DFT results

Task: estimate the r²SCAN result for a cadmium-on-gallium substitution (site 2 of 3) in Ga4Pd3PtCa2 (C222, #21) (1/12 substitution).
Answer: density of states within about 0.4 eV of the Fermi level 0.421 states/eV per atom

Q: What does r²SCAN give for the (100) surface of NbZnGa (P4/nmm) (3.7 Å film)?
A: The mean distance to the nearest neighbour is 2.635 Å, the distance between the film's outermost nuclei is 2.408 Å and the shortest distance between two atoms is 2.610 Å.

Q: What does r2SCAN+rVV10 give for MoNi2 (P6/mmm)?
A: The formation energy is 0.0 eV per atom.

Q: What does PET-OMAD-S (machine-learned potential) give for YPtAg2 (I4/mmm)?
A: The shear modulus (Hill average) is 40.40 GPa, the Young's modulus (Hill average) is 108.3 GPa, the elastic constant C11 is 155.7 GPa, the elastic constant C12 is 113.4 GPa, the elastic constant C13 is 81.23 GPa and the elastic constant C33 is 157.5 GPa.

Task: estimate the r²SCAN result for the (100) face of Al5ZrSc2 (I4/mmm, #139) (slab thickness = 6.1 Å).
Answer: surface energy 1.5 J/m²

Task: estimate the GGA-PBEsol result for a bismuth-on-zirconium substitution in BaZrO3 (barium zirconate) (Imma, #74) (1/8 substitution) (remark: doubtful).
Answer: net spin moment of the cell 0.110 μB and largest spin moment on one atom 0.018 μB

Q: What does GGA-PBEsol give for the (010) face of NiLu (Pnma, #62) (slab thickness = 6.0 Å)?
A: The density of states within about 0.2 eV of the Fermi level is 0.550 states/eV per atom.

Task: estimate the r²SCAN result for the (100) face of TiMgLi2O4 (I-4m2, #119) (slab thickness = 8.1 Å).
Answer: surface energy 0.8 J/m²